cubic tantalum(IV) carbide (Fm-3m, no. 225), cobalt diffusion by exchange with a vacancy, substituting for C, as a complex with a vacant C site by r2SCAN → Q_Bader(Co), lowest-energy state -1.39 e, magnetic moment of Co in the lowest-energy state 0.0 μ_B, relaxation volume Ω_rel of the lowest-energy state 6.0 Å³, closest Co-Ta contact in the lowest-energy structure 2.33 Å
cobalt interstitial in amorphous HfO2, charge state q = 0, arithmetic mean over cells by r2SCAN (remark: a learned potential made the glass) → Bader charge of Co in the initial-state minimum before the hop 0.41 e, total spin magnetic moment at the initial NEB endpoint 1 μ_B, shortest interatomic distance to Co in the initial state of migration 1.96 Å, strain energy of the amorphous host at the initial state of the hop 1.04 eV
clean Si-Co-Si trilayer-terminated CoSi2(111), surface Co atom (bonded to 7 Si, and to O of the adsorbate; 0.5 Å below the adsorbate-free surface's top heavy atom) beside reacted CF3COOH (split into OH (on Co and Si) and C2F3O (on Co and Si)), 0.91 nm⁻² coverage by r2SCAN on r2SCAN+rVV10 geometries (remark: other products may be lower) → ground-state partial charge on Co from Bader analysis -0.74 e, final-state partial charge on Co from Bader analysis, including the charge of the core hole -0.50 e
bare Co(0001), surface Co atom (bonded to H and 9 Co, and to Si of the adsorbate; 0.1 Å above the adsorbate-free surface's top heavy atom; one of 3 alike) beside reacted SiH3(NiPr2) (split into C6H15NSi (on Co) and 2 × H (on Co)), coverage 1.19 per nm² by r2SCAN on r2SCAN+rVV10 geometries (remark: other products may be lower) → ground-state partial charge on Co from Bader analysis -0.17 e, final-state partial charge on Co from Bader analysis, including the charge of the core hole -0.20 e, ground-state spin moment localized on Co 1.36 μ_B, spin moment on the cobalt atom in the core-hole final state 0.24 μ_B, full span of initial-state Co 2p3/2 XPS shifts within the set of like atoms (highest − lowest) 0.08 eV
MoP (P-6m2), Co migration by the interstitial mechanism by r2SCAN → net Bader charge of the Co atom in the transition state -0.05 e, transition-state cobalt magnetic moment 0.0 μ_B, relaxation volume ΔV_rel at the transition state 13.3 Å³, minimum Co-Mo distance at the transition state 2.20 Å, minimum Co-P distance at the transition state 2.40 Å
Au (Fm-3m), Co on Au's site at the intrinsic stacking fault on (111) by r2SCAN → net atomic charge of Co from Bader analysis, site nearest the fault plane 0.64 e, nearest-neighbor distance of Co on the site nearest the fault plane 2.838 Å, Bader charge of Co far from the fault 0.65 e, dNN(Co) far from the fault 2.861 Å, relaxation volume far from the fault -4.3 Å³
hexagonal tantalum disilicide (P6_222, no. 180), cobalt incorporated on the silicon sublattice by r2SCAN → QTAIM atomic charge q(Co) -0.24 e, Co site moment, m(Co) 1.47 μ_B, Ω_rel 0.7 Å³, nearest Co–Si separation 2.47 Å, nearest Co–Ta separation 2.64 Å
bare Ir(111), Co atom (in C5H5Co; bonded to 5 C, and to 3 Ir of the surface) of reacted CoCp(CO)2 (split into C5H5Co (on Ir) and 2 × CO (on Ir)), coverage 0.98 per nm² by r2SCAN on r2SCAN+rVV10 geometries (remark: other products may be lower) → ground-state partial charge on Co from Bader analysis 0.51 e, final-state partial charge on Co from Bader analysis, including the charge of the core hole 0.35 e, Bader electrons gained by the adsorbate upon core-hole creation (overestimates the charge transfer) 1.10
hexagonal molybdenum monocarbide (P-6m2, no. 187), cobalt diffusion by exchange with a vacancy, substituting for Mo, as a complex with a vacant Mo site by r2SCAN → net Bader charge of the Co atom in the transition state 0.61 e, transition-state cobalt magnetic moment 0.71 μ_B, relaxation volume ΔV_rel at the transition state -3.1 Å³, minimum Co-C distance at the transition state 2.13 Å, minimum Co-Mo distance at the transition state 2.77 Å
cobalt interstitial in amorphous GeSe2, charge state q = 0, arithmetic mean over cells by r2SCAN (remark: a learned potential made the glass; the guest binds to a flaw of the glass in some cells) → Bader charge of Co in the initial-state minimum before the hop 0.54 e, total spin magnetic moment at the initial NEB endpoint 1.7 μ_B, shortest interatomic distance to Co in the initial state of migration 2.33 Å, strain energy of the amorphous host at the initial state of the hop 1.43 eV
tetragonal TiTaN2 (I4_1/amd, no. 141), cobalt interstitial migration, ordered alloy by r2SCAN → net Bader charge of the Co atom in the transition state -0.03 e, transition-state cobalt magnetic moment 0.0 μ_B, relaxation volume ΔV_rel at the transition state 16.9 Å³, minimum Co-N distance at the transition state 1.81 Å, minimum Co-Ti distance at the transition state 1.91 Å, minimum Co-Ta distance at the transition state 2.25 Å
an extra Co atom in fluorosilicate glass (SiOF) with 7% F, charge -1, mean over cells' lowest sites by r2SCAN (remark: the glass is a bond-switching model) → Bader effective charge of Co, positive for electron loss 0.41 e, net spin moment 2 μ_B